crystal & symmetry & theory & volume per atom [Å³ per atom] \\
\hline
NiAuZn6 & C2/m & r2SCAN meta-GGA & 14.1 \\
intermetallic Sc2MnFe3 & P63/mmc & r2SCAN meta-GGA & 14.9 \\
KCaHoBr6 (potassium calcium holmium bromide) & P-31c & r²SCAN+rVV10 & 35.1 \\
K2TlAgCl6 (potassium thallium silver chloride) & P21/c & r²SCAN+rVV10 & 26.5 \\
intermetallic La5ScMg6 & Cmmm & r2SCAN meta-GGA & 30.1 \\
HoPt2Si (holmium platinum silicide) & Pnma & r2SCAN meta-GGA & 17.2 \\
CaCrNb2N4 & Cmcm & r2SCAN meta-GGA & 11.4 \\
Cs2AcNp2O7 (cesium actinium neptunium oxide) & P21 & r²SCAN+U & 19.3 \\